LDA gives TiRuAl2 (F-43m) (+0.75% biaxial strain in the (111) plane) a mean electron mass of 0.39 m_e.

PET-OMat-S (machine-learned potential) predicts that AgBC4N4 (P-43m) (-0.8% biaxial strain in the (001) plane) has a volume of 19.1 Å³/atom.

PBEsol+SOC predicts that Fe2Co (P-3m1) (-2.4% isotropic strain within the (0001) plane) has a density of states within about 0.2 eV of the Fermi level of 0.814 states/eV per atom, a largest spin moment on one atom of 2.450 μB and a largest orbital moment on one atom, in size of 0.079 μB.

LDA predicts that LiPd2 (Fd-3m) has a volume of 15.7 Å³/atom.

EAM (force field) gives WMo (Cmm2) (+3% biaxial strain in the (001) plane) an energy relative to the unstrained cell of 40.62 meV/atom and a mean in-plane stress, positive in tension of 12.96 GPa.

r²SCAN predicts that Y3Pd2Mg4 (C2/m) has a volume of 23.8 Å³/atom.

PET-OMAD-S+D3(BJ) (machine-learned potential) predicts that MgHgZn2TeSe3 (Cm) (50% unlike-species pairs, Cm ordering) has an energy relative to the Cm order with 67% unlike pairs of -6.480 meV/atom.

optPBE-vdW gives In7N2PAs4 (Imm2) a volume of 25.0 Å³/atom.

rVV10 gives V3Mn4Ga (Pmmm) (remark: doubtful) a net moment of 0.23 μB/atom.

WC predicts that Ge6S3Se2Te (Cm) (remark: doubtful: the gap is so narrow that the bands may be crossed or inverted) has a calculated smallest direct gap of 0.070 eV.

GGA-PBEsol predicts that Ga3Al5As8 (Cm) (+2.25% strain along [001], no Poisson relaxation) has an energy relative to the unstrained cell of 4.551 meV/atom and a uniaxial stress, positive in tension of 2.867 GPa.

r²SCAN gives Hf3Zr3PtSb2 (P-62m) (+0.5% isotropic strain within the (11-20) plane) a strain normal to the (11-20) plane of -0.392 %.

Stillinger-Weber (force field) gives Cd3Hg2Se3TeS (Cm) a volume of 28.4 Å³/atom.

MACE-MPA-0 (machine-learned potential) gives KLuTe2 (R-3m) a shear modulus (Hill average) of 16.44 GPa, a Young's modulus (Hill average) of 41.23 GPa, an elastic constant C11 of 53.97 GPa, an elastic constant C12 of 14.85 GPa, an elastic constant C13 of 17.09 GPa and an elastic constant C33 of 45.93 GPa.

mBEEF predicts that CeIrAl4Sn2 (P4/mmm) (remark: doubtful: the average over energy may be far from the value at the Fermi level itself, and can even change the other way) has a density of states within about 0.2 eV of the Fermi level of 0.833 states/eV per atom.

PBEsol+DMFT predicts that CrMnPt4Al2 (P4mm) has a largest lasting moment of a d shell in the paramagnet of 3.856 μB and a largest instantaneous moment of a d shell of 4.017 μB.